{"compound": "CrW₅B₈", "space_group": "C2, monoclinic", "method": "r2SCAN", "remark": "doubtful", "E_form [eV per atom]": -0.27}
{"compound": "Fe₈Co₆MnNi", "space_group": "Fmmm, orthorhombic", "method": "PBEsol", "E_form [eV per atom]": 0.02}
{"compound": "In3Sn", "space_group": "Pm-3m", "method": "LDA", "remark": "doubtful: it includes the strain energy of another functional's geometry", "E_form [eV per atom]": 0.02}
{"compound": "TiIrSi", "space_group": "Pnma, orthorhombic", "method": "r²SCAN+D3(BJ)", "remark": "doubtful: it includes the strain energy of another functional's geometry", "E_form [eV per atom]": -1.10}